{"compound": "Ga4SiO8", "space_group": "C2/m", "method": "DFT-HSE06", "calculated least direct gap [eV]": 4.62, "density [g/cm³]": 5.31, "energy above competing phases [meV/atom]": 67}
{"compound": "Ba8Sb10O27", "space_group": "R3", "method": "DFT-r2SCAN", "volume [Å³ per atom]": 15.9}
{"compound": "Pa3Ru7P4", "space_group": "C2/m", "method": "r²SCAN, from the optical spectrum", "plasma energy of the free electrons [eV]": 2.24}
{"compound": "Ni5VO4(BO3)2", "space_group": "Pmc21", "method": "r²SCAN+U", "remark": "the magnetic order is undecided", "net magnetic moment [μB per atom]": 0.00}
{"compound": "ZrNi4Pt", "space_group": "F-43m", "method": "DFT-r2SCAN", "shear modulus [GPa]": 104, "Young's modulus [GPa]": 268}
{"compound": "HgIn2O4", "space_group": "Fd-3m", "system": "temperature: 300, grain: 20, mass of: Hg, mass: 65.0", "method": "Boltzmann equation in r²SCAN, with Hg's mass set to 65", "mean lattice thermal conductivity at 300 K by the Boltzmann equation in r2SCAN, with one element's mass changed [W/(m K)]": 6.91, "lattice thermal conductivity in its best direction at 300 K by the Boltzmann equation in r2SCAN, with one element's mass changed [W/(m K)]": 6.91, "lattice thermal conductivity in its worst direction at 300 K by the Boltzmann equation in r2SCAN, with one element's mass changed [W/(m K)]": 6.91, "ratio of the best direction's lattice thermal conductivity to the worst's at 300 K by the Boltzmann equation in r2SCAN, with one element's mass changed": 1.00, "mean lattice thermal conductivity with one isotope of each element at 300 K by the Boltzmann equation in r2SCAN, with one element's mass changed [W/(m K)]": 6.92, "mean width of the phonons, as a share of their frequency, at 300 K by the Boltzmann equation in r2SCAN, with one element's mass changed [%]": 2.25}
{"compound": "CaAcZn2", "space_group": "Fm-3m", "method": "r²SCAN, from the optical spectrum", "plasma energy of the free electrons [eV]": 4.69}
{"compound": "Al9Si2O16(BO3)", "space_group": "Pmn21", "method": "r²SCAN0", "volume [Å³ per atom]": 10.5}
{"compound": "InAl3Sb4", "space_group": "P-43m", "method": "HSEsol", "calculated least direct gap [eV]": 1.47, "calculated band gap with spin-orbit coupling [eV]": 1.23, "density [g/cm³]": 4.73, "energy above competing phases [meV/atom]": 6}
{"compound": "Li2Ti4O9", "space_group": "C2/m", "method": "DFT-HSE06", "calculated least direct gap [eV]": 4.97, "density [g/cm³]": 3.13, "energy above competing phases [meV/atom]": 40}
{"compound": "Ba2Tm2Zn8O13 (20-1)", "space_group": "Cm", "method": "DFT-r2SCAN", "surface energy [J/m²]": 1.06}
{"compound": "Th6Mn23-type Lu6Fe23", "space_group": "Fm-3m", "method": "DFT-r2SCAN", "volume [Å³ per atom]": 14.7}
{"compound": "Ba3Mo2O9", "space_group": "C2/c", "method": "HSEsol", "formation energy [eV per atom]": -2.65}
{"compound": "Mo3Cr2MnB4", "space_group": "Pm", "method": "DFT-r2SCAN", "shear modulus [GPa]": 194, "Young's modulus [GPa]": 468}
{"compound": "orthorhombic HoCoO3", "method": "DFT-r2SCAN", "shear modulus [GPa]": 111, "Young's modulus [GPa]": 286}
{"compound": "LaRhSe3", "space_group": "Pnma", "system": "temperature: 300, grain: 10", "method": "Boltzmann equation in PET-MAD, on a structure that the potential relaxed and DFT didn't", "mean lattice thermal conductivity at 300 K by the Boltzmann equation in a learned potential [W/(m K)]": 4.28, "lattice thermal conductivity in its best direction at 300 K by the Boltzmann equation in a learned potential [W/(m K)]": 7.66, "lattice thermal conductivity in its worst direction at 300 K by the Boltzmann equation in a learned potential [W/(m K)]": 2.17, "ratio of the best direction's lattice thermal conductivity to the worst's at 300 K by the Boltzmann equation in a learned potential": 3.53, "mean lattice thermal conductivity with one isotope of each element at 300 K by the Boltzmann equation in a learned potential [W/(m K)]": 4.37, "mean width of the phonons, as a share of their frequency, at 300 K by the Boltzmann equation in a learned potential [%]": 0.79}
{"compound": "SmSbS", "space_group": "P4/nmm", "system": "(001) surface", "method": "DFT-r2SCAN", "work function [eV]": 5.05}
{"compound": "Hf2NiGa3", "space_group": "Cm", "method": "DFT-r2SCAN", "shear modulus [GPa]": 76, "Young's modulus [GPa]": 194}
{"compound": "Zn2SiS4", "space_group": "I-42m", "method": "B3LYP", "formation energy [eV per atom]": -0.89}
{"compound": "ordered ZnSe0.5S0.5", "space_group": "P-4m2", "method": "DFT-HSE06", "calculated least direct gap [eV]": 2.68, "calculated band gap with spin-orbit coupling [eV]": 2.58, "density [g/cm³]": 4.67, "energy above competing phases [meV/atom]": 11}
{"compound": "SmCuSb2", "space_group": "P4/nmm", "system": "(103) surface", "method": "DFT-r2SCAN", "surface energy [J/m²]": 0.78}
{"compound": "CrSnSe3", "space_group": "R-3", "method": "DFT-HSE06", "calculated band gap [eV]": 0.90}
{"compound": "MgAl6O10", "space_group": "Cm", "system": "wavelength: 193, thickness: 2000, diameter: 80, bias: 5, gap: HSE06, bands: semilocal, hole mobility: 3.9", "method": "HSE06, without spin-orbit coupling", "remark": "with an input set by hand", "calculated band gap in the photodiode [eV]": 5.53}
{"compound": "Th3WN6", "space_group": "Cmc21", "method": "DFT-r2SCAN", "lattice thermal conductivity in its best direction at 300 K by the Boltzmann equation in r2SCAN [W/(m K)]": 6.57}